First-principles data

## MgNi6Zn5 [Immm]
DFT (r2SCAN) results
real permittivity ε′ at 633 nm: -8.2
ε″(633 nm): 14

## Co2AuTe4 [Fd-3m]
DFT (r2SCAN) results
real permittivity ε′ at 633 nm: 2.0
ε″(633 nm): 16

## RhCuAuIn intermetallic [Pmmm]
DFT (r2SCAN) results
real permittivity ε′ at 633 nm: -0.86
ε″(633 nm): 15

## CaSn$_{2}$ intermetallic [Cmmm]
DFT (r2SCAN) results
real permittivity ε′ at 633 nm: -20
ε″(633 nm): 21